With DFT (r2SCAN), we obtain for a W(i) center in 4H-silicon carbide (4H, neutral charge state) a W-C bond length (3 nearest C atoms) of 2.20 Å, a longitudinal force constant Φ_L(W–C) for the 3 C atoms nearest to W of 15.2 eV/Å², a W-Si bond length (3 nearest Si atoms) of 2.23 Å, a longitudinal force constant Φ_L(W–Si) for the 3 Si atoms nearest to W of 18.0 eV/Å², a W–C distance (4th to 6th nearest C atoms) of 2.33 Å and a k_stretch(W–C) for the 4th–6th nearest C of 6.4 eV/Å².